Simulation summary

We ran GGA-PBEsol on a neutral Zn monovacancy in Mg$_3$Zn$_2$Sn [P4/mmm, #123] (54-atom cell, from the pure elements) and found that its defect formation enthalpy ΔH$_f$ is 0.30 eV.